{"formula": "BaAgSF", "sg": "P4/nmm", "xc": "r2SCAN", "distance to the convex hull [meV per atom]": 0.0, "cohesive energy of the solid [eV per atom]": 4.46, "calculated density [g cm⁻³]": 5.83}
{"formula": "BaSr2As2", "sg": "P-3m1", "xc": "r2SCAN+rVV10", "distance to the convex hull [meV per atom]": 2, "cohesive energy of the solid [eV per atom]": 3.80, "calculated density [g cm⁻³]": 4.28}
{"formula": "CuZn3InS5", "sg": "P1", "xc": "r2SCAN", "distance to the convex hull [meV per atom]": 11, "cohesive energy of the solid [eV per atom]": 3.38, "calculated density [g cm⁻³]": 4.39}
{"formula": "Na3VOS3", "sg": "Cmc2_1", "xc": "r2SCAN", "distance to the convex hull [meV per atom]": 0.0, "cohesive energy of the solid [eV per atom]": 4.02, "calculated density [g cm⁻³]": 2.29}